{"compound": "[Cr(NH2OH)(H2O)5]³⁺ in aqueous solution", "system": "octahedral, quartet, ligand bound by 1 O on N, protonated at amine N; ligand, in any protonation state: hydroxylamine", "method": "ωB97M-V/SMD//B3LYP-D4 with no outer waters", "Wiberg bond order from Cr to the ligand's O on N": 0.57, "smallest Cr–O(water) Wiberg bond index (WBI)": 0.30, "highest WBI among the Cr–H2O bonds": 0.35}